Calculated properties

formula; space group; system; theory; result
CaRhIr; Cmcm, #63; -; r2SCAN meta-GGA; atomic volume 17.6 Å³ per atom
(010)-oriented TiWO4 surface; Cmmm, #65; -; r²SCAN+rVV10; E_surf 1.32 J m-2
ZnGaSnAs3; P2221, #17; -; r²SCAN+rVV10; largest principal value of the r2SCAN BTE lattice thermal conductivity tensor at room temperature 17.95 W m-1 K-1
FeHf4S8; F-43m, #216; wavelength: 555, thickness: 200; r²SCAN+rVV10; "b* (yellowness/blueness) -9; CIELAB chroma C*ab 9; planar-surface αs 70 %; luminous transmittance in daylight (200 nm film) 5 %"
CaTe2; Pa-3; temperature: 600, bands: hse06, doping: 21; Boltzmann transport with scattering in proportion to the density of states (r²SCAN's bands fitted to HSE06's, with spin-orbit coupling); "thermopower at 600 K for electron doping of 10²¹ cm⁻³ in the DOS scattering model -184 μV K⁻¹; Seebeck coefficient α with DOS-proportional scattering at a p-type doping level of 10²¹ cm⁻³ and 600 K 178 μV K⁻¹"
(100)-oriented VO2 surface; I-4m2, #119; -; r2SCAN meta-GGA; E_surf 0.29 J m-2
YAuO2; R-3m; -; r2SCAN meta-GGA; high-frequency dielectric constant ε∞ (r2SCAN) 5.12
Al6W3O16; P-1, #2; -; r²SCAN+U; total magnetic moment per atom 0.00 μB/atom
MnSe; P63/mmc, #194; -; r²SCAN, Reuss's bound at 300 K; Reuss bulk modulus KR at room temperature (r2SCAN) 67.7 GPa
BaLa7Y7HfO24; P1, #1; -; r2SCAN meta-GGA; total magnetic moment per atom 0.00 μB/atom
Rb3K3NaMg7H8F13; Pmm2, #25; carriers: holes; HSE06 hybrid DFT; "minimum effective mass of holes over all directions at the HSE06 level 0.79 m_e; assured HSE06 hole DOS effective mass 1.13 m_e; hole Fermi surface complexity factor (HSE06) 0.9; assured hole Fermi surface complexity factor (HSE06) 0.9; minimum vertical separation between the two highest valence bands near the VBM (HSE06) 1.79 eV"
Cu2Pt4SiB2S10; P2221, #17; temperature: 300; Boltzmann equation in PET-MAD, on a structure that the potential relaxed and DFT didn't; "fractional contribution of the wave-like channel to κph at room temperature from the BTE using a machine-learning potential (MLP) 2.31 %; four-phonon scattering fraction for heat-carrying phonons at room temperature (BTE, MLIP) 6.4 %; phonon mean free path at 50% cumulative lattice thermal conductivity at room temperature (BTE, machine-learning potential) 133.9 nm; BTE-calculated a-axis lattice thermal conductivity κL at room temperature using a machine learning potential (MLP) 15.43 W m-1 K-1; lattice thermal conductivity κb at room temperature from BTE calculations with an ML potential 4.83 W m-1 K-1; c-axis lattice thermal conductivity at room temperature from the Boltzmann transport equation with a machine-learned potential 14.97 W m-1 K-1"
BaPd5Sb4; C2/m; -; r2SCAN meta-GGA; total magnetic moment per atom 0.00 μB/atom
Li2Lu2CO2; R-3m, #166; -; r2SCAN meta-GGA; E_f -1.98 eV/atom
AgCu2VSe4; P-42m, #111; temperature: 300; derived from AMSET without the carriers' screening of phonons (r²SCAN's bands fitted to HSE06's, with spin-orbit coupling), and from the phonons' Boltzmann equation (r²SCAN); p-type zT_max at 600 K with κ_lat extrapolated from 300 K 0.73
Zr2Nb2C3O; R-3m, #166; -; linear response in r²SCAN; electron-phonon coupling constant λ 0.80